Calculated properties

formula  space group  case  functional  remark  result
monoanion/dianion couple of [Ru(C10H12N2O8)(H2O)] in water  -  ligand, in any protonation state: ethylenediaminetetraacetate  PBE0-D3(BJ)/SMD//B3LYP-D4 with 12 explicit outer waters  the method's mean absolute error on like measurements is 0.19 V; a structure keeps a stray imaginary mode  standard reduction potential vs. SHE -0.05 V
amorphous In-Ga-Zn oxide (In:Ga:Zn = 1:3:6)  -  Zn atom (bonded to 4 O; 3.09 Å from the defect) at an O vacancy (charge +2; the missing O was bonded to 2 Ga and 1 Zn; nearest metals Ga at 2.0 Å, Zn at 2.5 Å, Zn at 3.1 Å, Ga at 3.2 Å and Zn at 3.4 Å)  DFT-r2SCAN  not checked against measurements; a learned potential made the glass; includes a lasting rearrangement of the glass; without the cell's charged background, about 0.2 eV higher per unit of positive charge; with the core hole its sign may differ  initial-state Zn 1s binding energy relative to the average for zinc in the defect-free film -0.03 eV; initial-state Zn 1s core-level binding energy shift relative to the same atom in the defect-free structure 0.02 eV
Ir in place of one Ru atom 3.0 Å below the Ru(10-10) surface  -  -  RPBE on rescaled rev-vdW-DF2 geometries  the same calculation in rev-vdW-DF2 missed its lab check on pure metals  Ir_Ru defect formation energy with chemical potentials from solid Ir and solid Ru -0.13 eV; E_segr from a like site at 4.6 Å depth to this site (negative if exothermic) 0.11 eV
4H-SiC(000-1) with one H on each top C atom, after adsorbing 2.0 HF per nm²  -  0.98 nm² cell  r2SCAN+rVV10  a rebuilt layer, which a real surface needn't reach; from a provisional projection; on the hexagonally stacked one of this polytype's two terraces  bond-averaged H-C ICOHP for added H atoms with C coordination number 1 -8.96 eV; ICOBI bond index of the H–C bonds, averaged over added H with C coordination number 1 0.88
O vacancy with added NH near the interface of SiO2 on Si0.5Ge0.5(001) strained to Si  -  0.3 Å into the Si0.5Ge0.5 from interface 1  DFT-HSE06  one site in one model; shallow levels aren't counted  defect charge q stable over the whole Si0.5Ge0.5 bandgap 0.00 e
reaction 2 Ni(dmap)2(g) + 9/2 [AlH(CH3)2]2(g) → Ni2Al3(s) + 6 Al(CH3)3(g) + 4 CH3N(CH3)CH2C(CH3)O(g) + 13/2 H2(g)  -  dmap: 1-dimethylamino-2-propoxide  ωB97M(2) with measured sublimation enthalpies and rev-vdW-DF2's formation energy of the solid  the same calculation in ωB97M-V missed its lab check  enthalpy of reaction at 298 K 3.07 eV
monoclinic ZrO2  #14  Ni replacing Zr, charge +1, spin 1/2, about C1 symmetry, nucleus: Zr with 7 O at 2.04 to 2.42 Å, 2.42 Å from the atom with the most spin  DD-PBE0 on HSE06 geometries  not checked against measurements; a lower, rearranged state exists  ⁹¹Zr nuclear quadrupole coupling constant (NQCC) -48.4 MHz
dissociation of adsorbed SiHF into adsorbed SiF and H on Pt(111)  -  -  r2SCAN+rVV10//rev-vdW-DF2  the same calculation in rev-vdW-DF2 missed its lab check; the saddle is mainly another motion than the bond's breaking  activation energy from the adsorbed reactant 0.04 eV
gas-phase abstraction Al(CH3CH(CH3)O)(CH3)2 + CF3 → Al(CH3CH(CH3)O)(CH2)(CH3) + CHF3  -  -  ωB97M-V//ωB97X-D3(BJ)  -  ΔH of reaction at 298 K -30.7 kJ/mol; Gibbs free energy of reaction at 100 °C and 1 bar -27.9 kJ/mol; Gibbs free energy of reaction at 200 °C and 1 bar -27.5 kJ/mol; Gibbs free energy of reaction at 300 °C and 1 bar -27.2 kJ/mol; Gibbs free energy of reaction at 400 °C and 1 bar -27.0 kJ/mol
Rh(100) + 13.9 Br/nm² (adsorbed on the bare surface)  -  removal of one surface atom as RhBr3(g), 1.15 nm² cell  r2SCAN+rVV10  not checked against measurements; a rebuilt layer, which a real surface needn't reach; an upper bound; its electronic state is in doubt; r2SCAN+rVV10's magnetism here may be an artefact  energy required for removal at the least strongly held site found, any ligands being taken from the surface 4.50 eV
gaseous Mo(CH3O)CpCl2  -  -  ωB97M-V//ωB97X-D3(BJ)  -  ground-state multiplicity 3
amorphous Ga-Zn oxide (Ga:Zn = 2:1)  -  O atom (neighbours Ga at 1.91 Å (which has 3 O), Zn at 1.94 Å (4 O), Zn at 2.11 Å (4 O), Zn at 2.13 Å (4 O); 2.37 Å from the defect) at an O vacancy (charge 0; the missing O was bonded to 2 Ga and 1 Zn; nearest metals Ga at 1.4 Å, Ga at 1.5 Å, Zn at 2.1 Å, Zn at 3.1 Å and Ga at 3.1 Å)  r2SCAN with half a core hole  such values missed their lab check; a learned potential made the glass  O K-edge NEXAFS onset shift referenced to the same atom without the defect -0.50 eV; O K-edge absorption centroid shift relative to the same atom without the defect -0.19 eV
BPSG with an atomic ratio B:P:Si = 3:2:14 (modeled as Si28B6P4O75)  -  reaction P-O + H2S → P-SH + H-O of one molecule with one P-O bond, at one 1.59 Å bond picked as typical, with the attacked P bonded to 4 O, and the leaving O to 1 P and 1 Si at an angle of 129° to the bond  PBE0-D3(BJ) on r2SCAN+rVV10 geometries  not checked against measurements; the glass is a bond-switching model  insertion energy of the intact molecule from the gas phase to a site beside the bond in the empty glass 0.38 eV
Ga-Zn-O in the amorphous phase (Ga:Zn at. ratio 5:1)  -  O atom (bonded to 2 Ga and 1 Zn; 3.62 Å from the defect) at an O vacancy (charge +2; the missing O was bonded to 3 Ga; nearest metals Ga at 1.8 Å, Ga at 2.4 Å, Ga at 2.6 Å, Ga at 2.9 Å and Ga at 3.3 Å)  HSE06 on r2SCAN geometries  such values missed their lab check; a learned potential made the glass; includes a lasting rearrangement of the glass  electric quadrupole coupling constant C_Q of the O-17 nucleus 5.51 MHz
α-quartz SiO2(0001) with 9.7 geminal silanols per nm² and an OH-for-F exchange density of 9.7 nm⁻²  -  one impact of a neutral 25 eV Ar atom, incident along the normal, on a line that passes 1.19 Å from F 1.3 Å above the top and 1.39 Å from Si at the top, slab at 0 K, at the moment of the greatest force on the projectile  RPBE on r2SCAN geometries  not checked against measurements; one trajectory, not a mean  system potential energy measured from that of the unperturbed target and the free projectile 5.47 eV
cubic TaC  #225  In replacing C, rich limits set by the pure elements or spontaneous vacancies, ignoring other compounds  optB86b-vdW on r2SCAN geometries  not checked against measurements  heat of solution of bulk indium at the Ta-rich limit 7.63 eV; heat of solution of bulk indium at the C-rich limit 8.22 eV
amorphous oxide with a metal composition of In:Ga:Zn = 3:2:1  -  In atom (bonded to 6 O; 2.89 Å from the defect) at interstitial H (charge +1; as a hydroxyl; nearest metals Ga at 2.4 Å, Zn at 2.4 Å, Zn at 2.6 Å, In at 2.6 Å and In at 2.7 Å)  DFT-r2SCAN  such values missed their lab check, which had only other elements; a learned potential made the glass  ¹¹⁵In NQCC (C_Q) 150 MHz; asymmetry ηQ of the quadrupole coupling tensor 0.65
the gas-phase protolysis Rh(CH2CHCHCH2)Cp + CH3CH2OH → Rh(CH2CHCHCH2)(CH3CH2O) + CpH  -  -  ωB97M-V//ωB97X-D3(BJ)  -  Eckart-barrier tunneling enhancement factor at the highest saddle point at 100 °C 1; Eckart-barrier tunneling enhancement factor at the highest saddle point at 200 °C 1; Eckart-barrier tunneling enhancement factor at the highest saddle point at 300 °C 1; Eckart-barrier tunneling enhancement factor at the highest saddle point at 400 °C 1
regular Si-O bond near the interface of nitrided SiO2 on Si0.75Ge0.25(110) strained to Si  -  0.0 Å into the amorphous SiO2 from interface 1, total charge 0, reaction: among the atoms of Si-O + H2, a step that breaks H-H and forms Si-H and O-H  HSE06 + transition-state theory with a kT/h prefactor  one path at one site in one model; a more direct path may be much lower; not checked against measurements  log₁₀ of the forward reaction rate (s⁻¹) including zero-point energy at 125 °C -8.9; log₁₀ of the forward reaction rate (s⁻¹) including zero-point energy at 400 °C 0.2; log10 of the ZPE-corrected reverse rate constant in s⁻¹ at 125 °C 7.1; log10 of the ZPE-corrected reverse rate constant in s⁻¹ at 400 °C 9.7
hydroxylated monoclinic HfO2(001), with 7.6 bridging OH per nm²  -  surface Hf atom (bonded to 6 O, and to N of the adsorbate; 1.0 Å below the adsorbate-free surface's top heavy atom) beside reacted HfCp(NMe2)3 (turned into C11H24HfN3 (with H from the slab, on Hf and O)), coverage 0.95 per nm²  r2SCAN ΔSCF on r2SCAN+rVV10 geometries  its lab check passed, but had no case like this; its calibration, in a metal, may not carry over; other products may be lower; less sure for a transition metal in a compound  Hf 4f7/2 core ionization energy (relative to the vacuum level of the surface with no adsorbate, calibrated using one experimental peak) 21.59 eV
zinc blende GaAs  #216  Pd replacing Ga, charge -1, spin 1, about C3v symmetry, nucleus: Ga with 4 As at 2.41 to 2.47 Å, 3.95 Å from the atom with the most spin, mean of 3 alike  DFT-HSE06  the ground state is unsure; sensitive to the k-mesh  atomic spin population (Voronoi partitioning) 0.012 electrons; spin-up minus spin-down s occupation in the atom's PAW sphere 0.004 electrons; Np↑ − Np↓ in the atom's PAW sphere 0.009 electrons; d-projected spin magnetization within the atom's PAW sphere 0.001 electrons
In-Zn-O in the amorphous phase (In:Zn at. ratio 1:5)  -  O atom (bonded to 4 Zn; 3.71 Å from the defect) at interstitial H (charge -1; as a hydroxyl; nearest metals Zn at 2.2 Å, Zn at 2.3 Å, Zn at 2.4 Å, Zn at 2.4 Å and Zn at 2.5 Å)  HSE06 on r2SCAN geometries  such values missed their lab check; a learned potential made the glass; metals trap two of the electrons, and in HSE06 such forms are almost never as stable as charge +1; includes a lasting rearrangement of the glass  electric quadrupole coupling constant C_Q of the O-17 nucleus 1.93 MHz
the aqueous conversion of [Pt(C2H6NO)(H2O)2]⁺ (square planar, singlet, ligand bound by 1 alcohol O and 1 amine N) to [Pt(C2H7NO)(OH)(H2O)]⁺ (square planar, singlet, ligand bound by 1 alcohol OH and 1 amine N, protonated at coordinated alcohol O)  -  balanced by liquid water; ligand, in any protonation state: ethanolamine  ωB97M-V/SMD//B3LYP-D4 with 12 explicit outer waters and a learned potential's vibrations  not checked against measurements; unsure by about 10 kJ/mol  ΔG⦵ at 25 °C 9.0 kJ/mol
extra Sn atom in phosphosilicate glass with one P to eight Si  -  charge +2, Fermi level at mid-gap, mean over cells' lowest sites  r2SCAN+rVV10 on r2SCAN geometries  not checked against measurements; the glass is a bond-switching model  heat of solution relative to bulk Sn 1.99 eV; solution energy referenced to the isolated Sn atom -1.39 eV